Computed values

An O atom (bonded to 1 In and 2 Ga; 3.18 Å from the defect) at an O vacancy (charge +2; the missing O was bonded to 1 In, 1 Ga and 2 Zn; nearest metals Ga at 2.2 Å, In at 2.4 Å, Zn at 2.7 Å, Zn at 2.9 Å and Ga at 3.3 Å) in InGaZnO4 (amorphous, quench rate = 270 K/ps) was studied in LAK on r2SCAN geometries (remark: such values missed their lab check; a learned potential made the glass), where its electric quadrupole coupling constant C_Q of the O-17 nucleus equals 4.94 MHz.